CsPbSe3 in P-1 by PBEsol => theoretical VBM–CBM gap 0.6 eV
Sr2AlBiO6 in I4/m by TASK => theoretical Eg (direct) 1.951 eV
TaVSn2 in I4mm, no. 107 by HISS (remark: without LO-TO splitting) => highest phonon wavenumber at q = 0 (without LO–TO splitting) 240 cm-1
AuCu5 in P-62m by LDA => near-Fermi-level density of states (DOS, window half-width ≈ 0.2 eV) 0.305 states/eV per atom